crystal & symmetry & case & theory & result \\
\hline
tetragonal AgAlSnSe₄ & #82 & beryllium substituting for aluminum & r2SCAN, against HSE06's band edges & donor level below the CBM 1.67 eV; acceptor level above the VBM 0.37 eV; deepest defect energy level (above the VBM or below the CBM, whichever is closer) 0.37 eV; acceptor-related photoluminescence band maximum ħω_max 1.74 eV; classical capture barrier 9.55 eV \\
triclinic Ba₉Nb₇F₅₃ & #1 & - & DFT-HSE06 & calculated bandgap energy 5.87 eV \\